Computed values

- KLi5Nb6O12 in P31m, No. 157: HSE06 calculated Eg 1.19 eV
- Cs10ICl9 in P4/mmm: evGW0 calculated Eg 6.53 eV
- Ba11BiCu6W6O36 in P1, No. 1: r2SCAN+U density ρ 7.69 g cm⁻³, E_hull (compound itself excluded from the hull) 29 meV/atom
- Ho2Pt(011) in Pnma, No. 62: GGA-PBEsol surface energy 1.26 J/m²